First-principles data

α-GeSe (Pnma), sheet, 3 layers
functional: DFT-LDA
remark: doubtful
energy of cleavage: 0.4 J m-2

Ga$_{2}$InP$_{2}$As(010) surface (Imm2, orthorhombic), 4.0 Å film
functional: DFT (PBEsol)
E$_{vac}$ − E$_{VBM}$: 5.0 eV

Mo$_{3}$NbTa(11$\bar{2}$0) surface (R3m, rhombohedral), 9.1 Å film
functional: revPBE
workfunction: 4.0 eV

MoTe2, sheet
functional: DFT (PBEsol)
conduction band minimum below the vacuum level: 3.7 eV